First-principles data

Crystal	Symmetry	Case	Method	Remark	Result
Ge5SiN8	Pm	neutral N vacancy (site 7 of 8), 28-atom cell	r²SCAN	-	computed widest gap near the Fermi level 0.952 eV; computed gap between filled and empty levels 0.000 eV
In4AlP5	R3m	(11-20) surface, 8.2 Å film	LDA	doubtful: it includes the strain energy of another functional's geometry	surface energy 0.80 J/m²
Ga2AlN2P	Cm, no. 8	-	MACE-MPA-0 (machine-learned potential)	-	shear modulus (Hill average) 57.14 GPa; Young's modulus (Hill average) 145.3 GPa; Poisson's ratio (Hill average) 0.271; Vickers hardness (empirical estimate) 8.629 GPa
In3NAs2	Imm2, no. 44	(100) face, 4.0 Å thick film	HSE03	-	computed smallest direct gap 2.267 eV
Ti2VN3	I4/mmm, no. 139	(001) face, 12.5 Å thick film	r2SCAN+rVV10	-	density of states within about 0.2 eV of the Fermi level 0.514 states/eV per atom
BiInS3	P21/m	(010) surface, 5.8 Å film	optB88-vdW	-	electron affinity 4.36 eV
Ga6N5P	Cm, no. 8	O_N defect (site 3 of 5), 1/10 substitution	r2SCAN+D3(BJ)	-	substitution energy -1.00 eV
ferruccite (NaBF4)	Cmcm	(001) surface, 13.8 Å film	HSE06@PBE	-	ionization potential 11.10 eV
HAlO2	Cmc21	sheet, 1 layer	HSE06@PBE	-	ionization potential 7.01 eV
La2AlGaO6	R-3, no. 148	-	LDA	doubtful: it includes the strain energy of another functional's geometry	energy of formation -3.37 eV per atom
GaAlO3	R-3, no. 148	(11-20) face, 4.9 Å thick film	revPBE+D3(BJ)	-	electron affinity 4.62 eV
NiCu2Al	R-3m	(11-20) surface, 5.2 Å film	EAM (force field)	-	surface energy 1.59 J/m²